{"compound": "pristine TiN(100)", "system": "reaction C2H5S2* → C2H4S + S* + H* at a full inhibitor layer of 1,2-ethanedithiol (bound by ethanedithiol → C2H5S2* + ½ H2; 3.4 per nm²), simulation cell cross-section 1.78 nm²", "method": "r2SCAN+rVV10", "Bader charge on the reacting Ti atom in the transition state [e]": 1.88, "Bader charge on the reacting N atom in the transition state [e]": -1.71, "Bader charge on the reacting H atom in the transition state [e]": 0.38}